Simulation summary

crystal & symmetry & method & formation energy [eV/atom] \\
\hline
SnCdCu$_{2}$SeTe$_{3}$ & Cm, monoclinic & N12 & -0.22 \\